DFT results

- Co2Ni7Cu19 (P4mm): DFT (PBE) E_f 0.03 eV atom⁻¹
- Mg3CdZn2O6 (Cm): DFT (PBEsol) volume per atom 12.5 Å^3/atom